Simulation summary

Ni$_2$AsI in R3m, P = 1 GPa; rev-vdW-DF2; cell volume per atom: 20 A^3/atom
In$_2$AgSb in Amm2; r²SCAN (remark: doubtful: it includes the strain energy of another functional's geometry); E$_{form}$: 0.0 eV atom⁻¹